Calculated properties

[DFT-LDA] tetragonal Mg2RhIrIn2 [P42/nnm]: density ρ = 8.13 g cm⁻³, decomposition energy (negative if stable) = -5 meV atom⁻¹, DOS at the Fermi level = 0.30 per eV per atom
[phonons alone in r2SCAN, at 300 K] hexagonal Mg2In [P-62m], spin-orbit: if heavy: r2SCAN electron-phonon resistivity at room temperature, SOC-corrected where applicable = 13.20 micro-ohm cm, electronic mean free path ℓ at room temperature from r²SCAN, with any spin–orbit coupling correction included = 11.6 nm
[r2SCAN+rVV10] monoclinic GaSe2 [P21/c]: shear modulus = 16 GPa, Young's modulus = 38 GPa
[r2SCAN meta-GGA] orthorhombic TiRhPt6BeSi [Imm2]: frequency increase Δω of the highest Raman mode on a linear contraction of 1% = 28.5 cm-1